First-principles data

compound; case; functional; remark; result
an adlayer of NH2 on Si-terminated Mo5Si3(110); 1.01 nm² cell; rev-vdW-DF2; "not checked against measurements; the surface itself rearranges"; "average formation energy per adsorbate with respect to NH3 and H2 gases, 9.9 adsorbates/nm² -0.46 eV; average formation energy per adsorbate with respect to NH3 and H2 gases, 11.9 adsorbates/nm² -0.35 eV; average formation energy per adsorbate with respect to NH3 and H2 gases, 13.9 adsorbates/nm² -0.18 eV; average formation energy per adsorbate with respect to NH3 and H2 gases, 15.9 adsorbates/nm² 0.09 eV"
an adlayer of OH on Al-terminated Al3Ti(110); 1.4 nm² cell; rev-vdW-DF2; "not checked against measurements; the surface itself rearranges; lies above a mixture of thinner and denser layers in rev-vdW-DF2"; "average formation energy per adsorbate with respect to H2O and H2 gases, 6.4 adsorbates/nm² -1.36 eV; average formation energy per adsorbate with respect to H2O and H2 gases, 8.6 adsorbates/nm² -1.38 eV"
an adlayer of HCOO on Ir(111); 1.03 nm² cell; RPBE//rev-vdW-DF2; a forced packing, past saturation; "integral formation energy per adsorbate at 10.7 nm⁻² coverage, vs. H2O(g), CH4(g) and H2(g) 3.13 eV; integral formation energy per adsorbate at 11.6 nm⁻² coverage, vs. H2O(g), CH4(g) and H2(g) 3.48 eV"
layer of Mo adatoms on the Si-terminated (10-11) surface of hexagonal MoSi2; 1.07 nm² surface supercell; rev-vdW-DF2; "not checked against measurements; the surface itself rearranges; lies above a mixture of thinner and denser layers in rev-vdW-DF2; may be far too high, as forms that rebuild the surface were set aside"; "E_form per adsorbate (mean, 7.5 nm⁻², μ_Mo = bulk Mo) 0.81 eV; E_form per adsorbate (mean, 9.4 nm⁻², μ_Mo = bulk Mo) 0.74 eV"
(CH3)3CN/Mo(111); 1.55 nm² surface supercell; r2SCAN+rVV10//rev-vdW-DF2; "not checked against measurements; the surface itself rearranges; a forced packing, past saturation"; integral formation energy per adsorbate at 5.2 nm⁻² coverage, vs. CH4(g), NH3(g) and H2(g) 3.11 eV
CH3O/θ-CuAl2(001), Al-terminated surface; 1.46 nm² surface supercell; rev-vdW-DF2; "not checked against measurements; the surface itself rearranges"; "integral formation energy per adsorbate at 5.5 nm⁻² coverage, vs. CH4(g), H2O(g) and H2(g) -0.39 eV; integral formation energy per adsorbate at 8.2 nm⁻² coverage, vs. CH4(g), H2O(g) and H2(g) -0.38 eV"
an adlayer of atomic C on Ni/Si-terminated NiSi(111); 1.16 nm² cell; r2SCAN+rVV10//rev-vdW-DF2; "not checked against measurements; the surface itself rearranges; at best metastable in rev-vdW-DF2"; average formation energy per adsorbate with respect to CH4 and H2 gases, 13.0 adsorbates/nm² 2.47 eV
adlayer of iPr-amd on Al/Co-terminated CoAl(110); 1.6 nm² cell, iPr-amd: N,N'-diisopropylacetamidinate; optB88-vdW//rev-vdW-DF2; not checked against measurements; "integral formation energy per adsorbate at 1.3 nm⁻² coverage, vs. CH4(g), NH3(g) and H2(g) 5.00 eV; integral formation energy per adsorbate at 1.9 nm⁻² coverage, vs. CH4(g), NH3(g) and H2(g) 5.19 eV"